[r2SCAN+D3(BJ)] TiZrS3Se in P3m1, no. 156, Bi-on-Se substitution, 1 of 4 replaced: density of states within about 0.4 eV of the Fermi level = 0.395 states/eV per atom
[r2SCAN] Hf2Zr3CN4 in Cm, neutral Zr vacancy (site 1 of 3), 30-atom cell: density of states within about 0.4 eV of the Fermi level = 0.248 states/eV per atom
[LDA] rock-salt ScAs in Fm-3m, neutral As interstitial, 32-atom cell: density of states within about 0.4 eV of the Fermi level = 0.299 states/eV per atom
[vdW-DF-C09] silicon ditelluride (SiTe2), neutral vacant Te site in a sheet, 36 atoms per supercell (remark: doubtful): density of states within about 0.4 eV of the Fermi level = 0.376 states/eV per atom
[TPSS] A15 Mo3Pt in Pm-3n: density of states within about 0.4 eV of the Fermi level = 0.993 states/eV per atom
[PBE] Al2Hf4CN in P-3m1, no. 164, neutral vacant C site, 32 atoms per supercell: density of states within about 0.4 eV of the Fermi level = 0.406 states/eV per atom
[PBE] Cu2ZnCa3O6 in P2/m, no. 10, N-on-O substitution (site 3 of 4), 8.33% N doping: density of states within about 0.4 eV of the Fermi level = 0.267 states/eV per atom
[r2SCAN] WN in P63mc, (10-10) surface, 5.0 Å film (remark: doubtful: the cells may differ in a second way, such as a distortion that only some of them made, so their differences needn't come from the stated change): density of states within about 0.4 eV of the Fermi level = 0.731 states/eV per atom
[PBE+D3(BJ)] TiHfTe4 in C2/m, no. 12: density of states within about 0.4 eV of the Fermi level = 0.410 states/eV per atom, Drude plasma energy (mean over directions) = 2.943 eV, resistivity times mean free path, ρλ (mean over directions) = 27.29 10⁻¹⁶ Ω m², energy of mixing from HfTe2 and TiTe2 in the P-3m1 structure = 12.94 meV/atom
[PBE] Nb3Hf5N8 in P2/m, no. 10, neutral vacant Nb site (site 1 of 2), 32 atoms per supercell: density of states within about 0.4 eV of the Fermi level = 0.268 states/eV per atom
[r2SCAN] SnAlNb6 in Pm-3, no. 200: density of states within about 0.4 eV of the Fermi level = 1.115 states/eV per atom, highest zone-centre vibration of the computed cell = 278.1 cm⁻¹
[PBE] MoAl5 in R-3c, neutral Al vacancy (next to 9 Al and 3 Mo), 48-atom cell: density of states within about 0.4 eV of the Fermi level = 0.214 states/eV per atom
[r2SCAN] AlInTi6C2 in P4/mmm, no. 123 (remark: doubtful: the average over energy may be far from the value at the Fermi level itself, and can even change the other way): density of states within about 0.4 eV of the Fermi level = 0.620 states/eV per atom
[PW91] La2Pt4Ga3Al3 in P6/mmm: density of states within about 0.4 eV of the Fermi level = 0.415 states/eV per atom
[PBE] Ni3Co3Fe2 in P-4m2, no. 115, Pd-on-Ni substitution (next to 4 Co, 4 Fe and 4 Ni), 16.7% Pd doping: density of states within about 0.4 eV of the Fermi level = 0.842 states/eV per atom, spin polarisation near the Fermi level = -46.33 %, net spin moment of the cell = 23.84 μB, largest spin moment on one atom = 2.814 μB
[r2SCAN] AuAg3Cu8Sn4 in Cm, Pt substituting for Ag (next to 1 Ag, 7 Cu and 4 Sn), 1 in 6: density of states within about 0.4 eV of the Fermi level = 0.282 states/eV per atom